First-principles data

* aqueous cleavage of the Si-O bond of Si(CH(CH3)2)(OH)2-OSiH3 (a cluster model of a low-k film or a silane's monolayer) by HF with H3O⁺, 3 further explicit waters, etchant at 1 mol/L, its parts already together, a second alternative to the lowest path found, associative path: PBE0-D3(BJ)/SMD//B3LYP-D4 (remark: this method missed its lab check; a structure keeps a stray imaginary mode) Gibbs energy barrier at 25 °C (largest rise from the reactants or any minimum reached first) 81.3 kJ/mol
* aqueous cleavage of the Si-N bond of SiCl(OH)2-NHSiH3 (a cluster model of nitride with leftover Cl) by acid hydrolysis with H3O⁺, extra explicit waters: 3, etchant: 1 M, mechanism: associative: r²SCAN-D4/SMD//B3LYP-D4 (remark: this method missed its lab check; ωB97M-V's Si-N barriers are far below those from measured etch rates) Gibbs energy barrier at 25 °C (largest rise from the reactants or any minimum reached first) 56.6 kJ/mol, log10 of the Eyring rate per bond in s⁻¹ (25 °C, 1 mol/L of etchant) 2.9